First-principles data

Ge4S5Se2Te [Cm]
functional: optB88-vdW
density of states within about 0.4 eV of the Fermi energy: 0.349 states/eV per atom

BaCdH2Sn [P3m1]
functional: PBEsol
remark: doubtful: differences from other cells or methods may come from unequal k-meshes, smearings or other settings
lowest optical-branch frequency at the BZ center (negative for an imaginary mode): 85.73 cm⁻¹

cubic potassium antimonide [Fm-3m], under 1 GPa
functional: r2SCAN
remark: doubtful
hole conductivity effective mass (directional harmonic mean): 0.674 m_0

WMo6 [Fmmm], +2.25% biaxial strain in the (001) plane
functional: PET-OMat-S (machine-learned potential)
energy difference ΔE with respect to the unstrained lattice: 19.74 meV atom⁻¹
mean biaxial stress (tension positive): 8.518 GPa